Simulation summary

According to hybrid DFT (HSE06), the point defect W(Cr) in Ru₃Cr (P-6m2, no. 187) (1 out of 9) (remark: doubtful: the cells may differ in a second way, such as a distortion that only some of them made, so their differences needn't come from the stated change) has a density of states within about 0.4 eV of the Fermi energy of 0.734 states/eV per atom.
According to hybrid DFT (HSE06), CdCu₂SiS₂Se₂ (Fmm2, no. 42) has an E_form of -0.6 eV per atom.
According to DFT (r2SCAN), the point defect v(Ti)⁰ (next to 6 N) in W₄Ti₂CN₅ (P3m1, no. 156) (48-atom supercell, referenced to the pure elements) has an energy of formation of 2.9 eV.
According to DFT (r2SCAN), AlLaSi₂(11-20) (P-3m1, no. 164) (film 8.3 angstroms in thickness) has a density of states within about 0.2 eV of the Fermi energy of 0.369 states/eV per atom.
According to hybrid DFT (HSE06), IrSrSi(100) (P4/nmm, no. 129) (film 12.2 angstroms in thickness) has a theoretical energy band gap of 0.0 eV.
According to HSEsol, the (100) surface of CaZnP (C2/m) (9.6 Å film) (remark: doubtful: it includes the strain energy of another functional's geometry) has a surface energy γ of 1.1 J/m2.
According to optB88-vdW, IrCo5Ni4 (P3m1) has a density of states within about 0.4 eV of the Fermi energy of 1.254 states/eV per atom, an electron spin polarization in an energy window around EF of -49.86 % and a highest spin moment of any atom of 1.657 Bohr magnetons.
At the hybrid DFT (HSE06) level, the point defect v(Co)⁰ in a sheet of CoCl₃ (32 atoms per supercell) (remark: doubtful: the cell isn't fully relaxed) shows an EA of 7.4 eV.
At the r2SCAN+SOC level, the (11-20) surface of HfPo (P63/mmc) (5.6 Å film) (remark: doubtful: it includes the strain energy of another functional's geometry) shows a surface energy γ of 0.6 J/m2.
At the DFT (r2SCAN) level, PtRb₄As₂ (R-3m, no. 166) shows a volume per atom of 40 Å³/atom.
At the hybrid DFT (HSE06) level, Ag₂SiSe₃(010) (P2₁/c, no. 14) (film 10.3 angstroms in thickness) shows an EA of 3.5 eV.
According to DFT (LDA), Cu₂PtRh (P4/mmm, no. 123) has a density of states within about 0.4 eV of the Fermi energy of 1.372 states/eV per atom.
According to SCAN+rVV10, Zn₂CdO₃ (Cmc2₁, no. 36) has a hole conductivity effective mass (directional harmonic mean) of 0.365 m0.
At the vdW-DF-C09 level, the point defect Al(Ti) in TiZrSe₄ (P2/m, no. 10) (1 out of 4) shows a density of states within about 0.4 eV of the Fermi energy of 0.227 states/eV per atom.
According to DFT (LDA), a sheet of TaZr₃Se₇Te (Cm, no. 8) (1 monolayer) has a density of states within about 0.2 eV of the Fermi energy of 0.379 states/eV per atom.
At the DFT (LDA) level, the point defect Mn(Ge) in thortveitite-type Sc₂Ge₂O₇ (1 out of 6) shows a net μ_spin per cell of 3 Bohr magnetons and a highest spin moment of any atom of 2.655 Bohr magnetons.